First-principles data

* a shorted capacitor of wurtzite Al0.67Sc0.33N (0001) between Ti-ended TiN(111) electrodes, 8 cation planes thick, ordered alloy with zigzag chains of the rarer cation, rock-salt TiN strained to fit the film, abrupt single-domain model, with 1 N removed and 1 O added for each outermost cation at its top interface, polarized toward the top interface, planes counted from the interface that the polarization points away from: r2SCAN+rVV10 (remark: not checked against measurements; the electrode is strained by up to 5.6%) PDOS of cation plane 7 at the Fermi level 0.0042 per eV per cation, PDOS of cation plane 8 at the Fermi level 0.10 per eV per cation